r2SCAN meta-GGA run on cubic PtCo₂Te₄ [Fd3̄m] finished: real part ε1 of the complex permittivity for 633 nm light = 3.7, imaginary dielectric function ε2(633 nm) = 19
r2SCAN meta-GGA run on hexagonal Pt₂CaB [P6₂22] finished: real part ε1 of the complex permittivity for 633 nm light = 1.3, imaginary dielectric function ε2(633 nm) = 22
r2SCAN meta-GGA run on monoclinic V₃Ta₂P₂ [C2/m] finished: real part ε1 of the complex permittivity for 633 nm light = -0.18, imaginary dielectric function ε2(633 nm) = 25
r2SCAN meta-GGA run on ScIr2Si4 [Pnma] finished: real part ε1 of the complex permittivity for 633 nm light = 10, imaginary dielectric function ε2(633 nm) = 13
r2SCAN+rVV10 run on orthorhombic PdBiYSe₃ [Cmcm] finished: real part ε1 of the complex permittivity for 633 nm light = 14, imaginary dielectric function ε2(633 nm) = 15
r2SCAN meta-GGA run on cubic Zn₃KCs₄F₁₂ [Im3̄m] finished: real part ε1 of the complex permittivity for 633 nm light = 2.4, imaginary dielectric function ε2(633 nm) = 0.25
r2SCAN meta-GGA run on tetragonal AlIr₂NbSr [I4̄m2] finished: real part ε1 of the complex permittivity for 633 nm light = 9.2, imaginary dielectric function ε2(633 nm) = 19
r2SCAN+rVV10 run on NbBS [R-3m] finished: real part ε1 of the complex permittivity for 633 nm light = 14, imaginary dielectric function ε2(633 nm) = 9.2
r2SCAN meta-GGA run on Pd3Au12Zn [P4/mmm] finished: real part ε1 of the complex permittivity for 633 nm light = -8.2, imaginary dielectric function ε2(633 nm) = 11
r2SCAN meta-GGA run on Nb6RuAl [Pm-3] finished: real part ε1 of the complex permittivity for 633 nm light = -14, imaginary dielectric function ε2(633 nm) = 34
r2SCAN meta-GGA run on Zr3ZnAl3 [C2/m] finished: real part ε1 of the complex permittivity for 633 nm light = 2.8, imaginary dielectric function ε2(633 nm) = 17
r2SCAN meta-GGA run on trigonal SnInPt₄Ba₂ [P3̄m1] finished: real part ε1 of the complex permittivity for 633 nm light = -3.9, imaginary dielectric function ε2(633 nm) = 7.4